First-principles data

- AsNa3Se3 (P213), under biaxial strain of +1.2% in the (001) plane: LDA m_e* 2.80 mₑ
- lead zirconium oxide (Amm2), +2% strain along the [010] axis, no transverse cell relaxation: GGA-PBEsol m_e* 0.34 mₑ
- O8SiTiZr2 (Cmmm), -3% strain along the [100] axis, no transverse cell relaxation: GGA-PBE (remark: doubtful) m_e* 1.66 mₑ
- ordered Cd0.5Zn0.5Se (P3m1), +1.5% [1-100]/[0001] shear strain: GGA-PBEsol (remark: doubtful: the differences between the cells may be largely numerical noise or rounding) m_e* 0.07 mₑ
- beta-tridymite silicon(IV) oxide (P63/mmc), under biaxial strain of -3% in the (11-20) plane, other dimensions fixed: PBE+D3(BJ) m_e* 1.26 mₑ [observed: SiO2 (amorphous): electron mass = 0.5 m_e (film, tunnelling effective mass, thermally grown thin oxide, Fowler-Nordheim tunnelling)]
- ordered Ga0.5Al0.5P0.75As0.25 (Cm), +1.5% strain along the [001] axis, no transverse cell relaxation: GGA-PBE m_e* 0.13 mₑ
- Mg4S3Te (Pm), +1.5% uniaxial strain along [010]: r²SCAN m_e* 0.26 mₑ
- ordered SnS0.6Se1.4 (Cm), under biaxial strain of +0.8% in the (010) plane: PBE+D3(BJ) m_e* 0.30 mₑ